Simulation summary

Formula, Symmetry, System, observed, Method, Computed smallest direct gap [eV]
W2SeTe3, -, "sheet, +3% uniaxial strain in its plane, at right angles to a shortest lattice vector, other dimensions held", -, HSE06@PBE, 1.507
LiNbO3-type LiTaO3, -, +2% uniaxial strain along [11-20], unstrained LiTaO3 (R3c): smallest direct gap 4.9 eV (298 K), HSE06@PBE, 5.609
Mg3Zn5O8, Pm, -, -, DFT-PBEsol, 1.516
Y3NbO7, Cmmm, at 20 GPa, -, HSE06@PBE, 4.768
Ba3SnTi2O9, P4/mmm, +0.5% biaxial strain in the (100) plane, -, PBE0+D3(BJ)-ATM, 4.079
InAgSi2O6, I-42m, -, -, WC, 1.050
ZB GaAs, -, +3% biaxial strain in the (001) plane, "unstrained GaAs (sphalerite, F-43m): band gap 1.43 eV (at Γ)", DFT (r2SCAN), 0.481
GaAlN2, P3m1, -, -, PBE0, 4.665
Ca3O2Se, I4/mmm, -, -, vdW-DF-cx, 2.410
Rb2PtH4, I4/mmm, on the lattice of K2PtH4, -, hybrid DFT (HSE06), 4.016
YAuO2, P63/mmc, +1.5% biaxial strain in the (0001) plane, -, DFT-PBE, 2.794
tetragonal BaTiO3, P4mm, -2.4% biaxial strain in the (110) plane, "unstrained BaTiO3 (tetragonal, P4mm): smallest direct gap 3.05 eV (single crystal, 298 K, from k^2 extrapolation, optical absorption edge)", GW (G0W0 from PBEsol), 3.693